Simulation summary

Formula  System  Theory  Remark  Result
TiN (100) surface, bare before adsorption, with 11.2 × 10¹⁴ F atoms/cm² adsorbed  removal of one surface atom as NF3(g), 0.71 nm² surface cell  r²SCAN+rVV10  not checked against measurements; an upper bound; the slab may be too thin  minimum removal energy over the sites sampled, any ligands coming from the surface 13.39 eV
α-cristobalite SiO2 (101) with silanol number α_OH = 4.9 nm⁻² (single silanols)  Ga atom (in C4H10Ga; bonded to 2 C, and to 2 O of the surface) of the adsorbed product of the step O-H* + GaEt3 → O-GaEt2* + C2H6, θ = 0.61 nm⁻²  r²SCAN on r²SCAN+rVV10 geometries  the product may have lower forms  Bader atomic charge q(Ga) in the electronic ground state 1.44 e; atoms-in-molecules (AIM) charge on Ga with the core vacancy present and its charge counted 1.73 e; Bader electrons gained by the adsorbate upon core-hole creation (overestimates the charge transfer) 0.20